CrVTeBr<sub>3</sub> in Pm, monoclinic by r2SCAN+U+rVV10 => crystallographic density D<sub>x</sub> 5.14 g/cm3, DOS at E<sub>F</sub> 0.082 per eV per atom
Ba<sub>4</sub>Ta<sub>2</sub>O<sub>9</sub> in P321, trigonal, nonmagnetic calculation by r2SCAN => crystallographic density D<sub>x</sub> 6.98 g/cm3, atomisation energy per atom 6.52 eV atom⁻¹
(C<sub>2</sub>N<sub>4</sub>Cl<sub>2</sub>)(Cl<sub>2</sub>) in P-1, triclinic by r2SCAN+D4 => crystallographic density D<sub>x</sub> 1.93 g/cm3, energy above the convex hull of competing phases 411 meV/atom
PtBe2 in I4/mmm by r2SCAN => crystallographic density D<sub>x</sub> 11.33 g/cm3, energy above the convex hull of competing phases 121 meV/atom, atomisation energy per atom 4.96 eV atom⁻¹, DOS at E<sub>F</sub> 0.42 per eV per atom
MnFeSb<sub>2</sub> in P-3m1, trigonal by r2SCAN => crystallographic density D<sub>x</sub> 7.18 g/cm3, energy above the convex hull of competing phases 82 meV/atom, atomisation energy per atom 3.28 eV atom⁻¹, DOS at E<sub>F</sub> 0.94 per eV per atom
GdNiAl in P-62m, hexagonal by r2SCAN => crystallographic density D<sub>x</sub> 7.35 g/cm3, atomisation energy per atom 4.63 eV atom⁻¹, DOS at E<sub>F</sub> 0.61 per eV per atom
MgMn7O8 in P-42m by r2SCAN+U => crystallographic density D<sub>x</sub> 4.27 g/cm3, energy above the convex hull of competing phases 24 meV/atom
manganese ditelluride in Fd-3m, cubic by PBE => crystallographic density D<sub>x</sub> 6.34 g/cm3, energy above the convex hull of competing phases -44 meV/atom, atomisation energy per atom 3.11 eV atom⁻¹, DOS at E<sub>F</sub> 0.38 per eV per atom [expt.: MnTe2 (Pa-3): density 6.15 g/cm³ (from lattice constant)]
PbGd2Te4 in P2/m by r2SCAN+rVV10 => crystallographic density D<sub>x</sub> 6.83 g/cm3, energy above the convex hull of competing phases 39 meV/atom, atomisation energy per atom 4.38 eV atom⁻¹
TaRe<sub>2</sub> in P6<sub>3</sub>/mmc, hexagonal by r2SCAN => crystallographic density D<sub>x</sub> 18.85 g/cm3, atomisation energy per atom 7.85 eV atom⁻¹, DOS at E<sub>F</sub> 1.09 per eV per atom
Cd<sub>2</sub>Mn<sub>3</sub>S<sub>5</sub> in R3m, rhombohedral by r2SCAN+rVV10 => crystallographic density D<sub>x</sub> 4.03 g/cm3, atomisation energy per atom 3.80 eV atom⁻¹
RbTl<sub>4</sub>Cl<sub>5</sub> in Cmcm, orthorhombic by r2SCAN+rVV10 => crystallographic density D<sub>x</sub> 6.02 g/cm3, energy above the convex hull of competing phases 21 meV/atom, atomisation energy per atom 3.09 eV atom⁻¹
RhTeI in P3m1, trigonal by rev-vdW-DF2 => crystallographic density D<sub>x</sub> 7.25 g/cm3, energy above the convex hull of competing phases 25 meV/atom
TaOI2 in C2/m by r2SCAN+rVV10 => crystallographic density D<sub>x</sub> 6.97 g/cm3, energy above the convex hull of competing phases -15 meV/atom, atomisation energy per atom 5.00 eV atom⁻¹
rock-salt strontium monoxide in Fm-3m, cubic by r2SCAN => crystallographic density D<sub>x</sub> 5.01 g/cm3, atomisation energy per atom 5.29 eV atom⁻¹ [expt.: density 5.1 g/cm³ (rock-salt), cohesive energy 5.2 eV per atom (atomization enthalpy at 298 K, from measured heats, thermochemical cycle)]
CrVO4-type ferric orthophosphate by r2SCAN+U => crystallographic density D<sub>x</sub> 3.85 g/cm3 [expt.: density 3.84 g/cm³ (ε, metastable high-pressure polymorph)]
W<sub>3</sub>O<sub>4</sub>Cl<sub>8</sub> in P2, monoclinic by r2SCAN+rVV10 => crystallographic density D<sub>x</sub> 4.54 g/cm3, energy above the convex hull of competing phases 28 meV/atom, atomisation energy per atom 4.70 eV atom⁻¹, DOS at E<sub>F</sub> 0.14 per eV per atom
CsCoCl<sub>4</sub> in C2/c, monoclinic by r2SCAN+U => crystallographic density D<sub>x</sub> 3.21 g/cm3, energy above the convex hull of competing phases 108 meV/atom
ZrNiAu in I4mm, tetragonal by r2SCAN => crystallographic density D<sub>x</sub> 11.60 g/cm3, energy above the convex hull of competing phases 33 meV/atom, atomisation energy per atom 5.11 eV atom⁻¹, DOS at E<sub>F</sub> 0.38 per eV per atom
La<sub>5</sub>YGe<sub>2</sub>N<sub>2</sub> in P4mm, tetragonal by r2SCAN => crystallographic density D<sub>x</sub> 6.61 g/cm3, energy above the convex hull of competing phases 191 meV/atom, atomisation energy per atom 5.08 eV atom⁻¹, DOS at E<sub>F</sub> 0.50 per eV per atom
TlLaHf<sub>2</sub>S<sub>6</sub> in Pmn2<sub>1</sub>, orthorhombic by r2SCAN+rVV10 => crystallographic density D<sub>x</sub> 6.49 g/cm3, energy above the convex hull of competing phases 0 meV/atom, atomisation energy per atom 5.66 eV atom⁻¹
Pb<sub>2</sub>GeC<sub>12</sub>F<sub>6</sub> in P1, triclinic by r2SCAN => crystallographic density D<sub>x</sub> 4.70 g/cm3, energy above the convex hull of competing phases 35 meV/atom, atomisation energy per atom 6.08 eV atom⁻¹, DOS at E<sub>F</sub> 0.00 per eV per atom
LiReN2 in P63/mmc by r2SCAN => crystallographic density D<sub>x</sub> 10.04 g/cm3, atomisation energy per atom 5.34 eV atom⁻¹
YNi<sub>2</sub>B<sub>2</sub> in C2/c, monoclinic by r2SCAN => crystallographic density D<sub>x</sub> 6.30 g/cm3, energy above the convex hull of competing phases -39 meV/atom, atomisation energy per atom 5.76 eV atom⁻¹, DOS at E<sub>F</sub> 0.44 per eV per atom